WC predicts that Ba3SiSe in Imma (remark: doubtful: it includes the strain energy of another functional's geometry) has a formation energy of -0.87 eV/atom.